Computed values

With SevenNet-0 (machine-learned potential), we obtain for Br_Cl[0] in Na₆O₂BrCl (Fm3̄m, no. 225) (40-atom cell, from the pure elements) a defect formation energy of 0.29 eV.
Calculations on V_Se[0] in chalcopyrite copper gallium diselenide (I4̄2d, no. 122) (32-atom cell, from the pure elements) with PBEsol+D3 (remark: doubtful: it includes the strain energy of another functional's geometry) yield a defect formation energy of 2.84 eV.
Experiment gives CaO (Fm-3m) a formation enthalpy of -635.1 kJ/mol (cubic, 298 K). With MACE-MPA-0+D3(BJ) (machine-learned potential), we obtain for rock-salt CaO (Fm-3m) an energy of formation of -3.25 eV/atom.
Calculations on Ge_In in InSn (Pm3̄m, no. 221) (1 in 16) with PBEsol (remark: doubtful) yield a substitution energy of 0.20 eV.
With PBEsol, we obtain for TiAl2N3 (Pmmn) a lattice constant a of 2.893 Å, a lattice constant b of 4.104 Å, a lattice constant c of 8.805 Å, a density of 4.571 g/cm³, a mean distance to the nearest neighbour of 2.025 Å and a shortest distance between two atoms of 2.009 Å.
With LDA, we obtain for NaLaZn₃CdP₄ (Pm, no. 6) a hole mass (harmonic mean over directions) of 0.259 m_e.
Calculations on the (100) WTi₅C₆ surface (C2/m, no. 12) (19.2 Å film) with LDA yield a mean distance to the nearest neighbour of 2.100 Å, a distance between the film's outermost nuclei of 17.10 Å and a shortest distance between two atoms of 2.038 Å.
Calculations on the (101̄0) Mg₆S₃Te₂Se surface (P31m, no. 157) (12.8 Å film) with PBE yield a surface energy of 0.29 J/m2.
With WC, we obtain for the (112̄0) CuPt-ordered AlGaAs₂ surface (12.2 Å film) an electron affinity of 4.09 eV.
Calculations on the (112̄0) AlBN₂ surface (P3m1, no. 156) (4.3 Å film) with PBE (remark: doubtful: it includes the strain energy of another functional's geometry) yield a surface energy of 1.37 J/m2.
As measured, SrO (Fm-3m) has an electron affinity of 1 eV. With PBE, we obtain for the (001) rock-salt strontium oxide surface (10.4 Å film) an electron affinity of 1.19 eV.
Experiment gives KCl (Fm-3m) an ionisation energy of 8.72 eV (photoelectric threshold). Calculations on the (001) rock-salt potassium chloride surface (15.6 Å film) with r²SCAN yield an ionization energy of 6.55 eV.
With HSE06@PBE, we obtain for SnSiO₄ (P2₁, no. 4) a theoretical widest gap near the Fermi level of 4.195 eV and a theoretical gap between filled and empty levels of 4.195 eV.
Calculations on the (100) In₃Ga₂As₅ surface (I4̄m2, no. 119) (6.4 Å film) with LAK (remark: doubtful: it includes the strain energy of another functional's geometry) yield a surface energy of 0.65 J/m2.
Calculations on V_Ge[0] in Ge₂SiN₄ (I4̄2d, no. 122) (28-atom cell, from the pure elements) with PET-OMat-S (machine-learned potential) yield a defect formation energy of 7.84 eV.
With rigid-ion Morse (force field), we obtain for ZrGe₂O₆ (C222, no. 21) a volume of 20.2 Å³/atom.
Measurements on bulk HgTe (F-43m) find a band gap of 0.0 eV (300 K). Calculations on the (110) surface of HgTe (mercury telluride) (F4̄3m, no. 216) (13.8 Å film) with r2SCAN+D4 yield a theoretical band gap of 0.52 eV.
Calculations on a sheet of 2H-WSSe (P6₃mc, no. 186) (2 layers) with PBE+D3(BJ) (remark: doubtful) yield an ionization energy of 4.32 eV.
With LDA, we obtain for the (010) LiMg₂Sn surface (Cm, no. 8) (6.7 Å film) a surface energy of 0.57 J/m2.
Calculations on SrCaTi₂O₆ (I4̄2m, no. 121) with r²SCAN yield a volume of 11.5 Å³/atom.
Calculations on the (100) surface of Ge2SiC (Pmn21) (6.2 Å film) with r2SCAN+SOC (remark: doubtful: it includes the strain energy of another functional's geometry) yield a surface energy of 1.36 J/m2.
Calculations on Asᵢ[0] in Al₄P₃As (R3m, no. 160) (48-atom cell) with PBEsol yield a net spin moment of the cell of 1 μB and a largest spin moment on one atom of 0.228 μB.
Experimentally, SiO2 (phase not stated) has an electron affinity of 0.9 eV. Calculations on the (001) surface of α-cristobalite SiO2 (P41212) (6.9 Å film) with HSE06@PBE yield an electron affinity of 3.71 eV.
With PBEsol, we obtain for P substituting for O in a sheet of WO2 (4.17% P) a theoretical widest gap near the Fermi level of 1.256 eV and a theoretical gap between filled and empty levels of 0.000 eV.